Computed values

According to rVV10, CrSe2 (P-3m1) has an average DOS within approximately ±0.2 eV of the Fermi level of 0.595 states/eV per atom, a ⟨v<sub>F</sub>⟩ of 3.676 10⁵ m/s, a spin polarization near the Fermi level of 66.86 % and a largest atomic spin magnetic moment of 2.417 Bohr magnetons.
According to rev-vdW-DF2, Pb2Si3C3Sn2 (P3m1) has an average DOS within approximately ±0.2 eV of the Fermi level of 0.333 states/eV per atom.